| Compound | Space group | System | Theory | Remark | Mean electron mass [m_e] |
|---|---|---|---|---|---|
| BiNa5O5 | C2/m, monoclinic | - | PBEsol | - | 0.36 |
| AsNa6PS8 | Pm, monoclinic | - | r2SCAN | doubtful | 2.04 |
| HfO6PtSr2 | C2/m, monoclinic | at 5 GPa | HSE06 | - | 0.46 |
| GeO2 | Ama2, orthorhombic | - | mBJ | - | 0.66 |
| Al4Ga3InN8 | P3m1, trigonal | +2.25% uniaxial strain along [0001], other dimensions held | HSE06 | - | 0.34 |
| wurtzite-kesterite Ag2S4SiZn | - | +1.5% uniaxial strain along [010] | r2SCAN | - | 0.22 |
| ordered AlAs0.75Sb0.25 | R3m, rhombohedral | +2% uniaxial strain along [0001] | LAK | doubtful | 0.35 |
| demicheleite-(Br) (BiSBr) | Pnma | - | rev-vdW-DF2 | - | 0.37 |
| Al2Hg3Se6 | R3, rhombohedral | - | PBEsol | - | 0.10 |
| K3TeF | Pm-3m | - | PBEsol+D3(BJ) | - | 0.27 |
| Li2CdSTe | P3m1 | - | r2SCAN | - | 0.20 |
| CH7N7O4 | Pc | +1.5% biaxial strain in the (001) plane | r²SCAN+D3(BJ) | doubtful | 7.39 |
| Mg2O8Sb2Sr | R-3, rhombohedral | +1.5% biaxial strain in the (0001) plane | PBEsol | - | 0.33 |
| In2O7Si2 | C2/m, monoclinic | at 3 GPa | HSE06 | - | 0.38 |
| Sr2TaNO3 | Immm | at 4 GPa | BEEF-vdW | doubtful | 0.27 |
| CdN4SrTi2 | P4mm, tetragonal | - | WC | doubtful: the gap is so narrow that the bands may be inverted | 0.38 |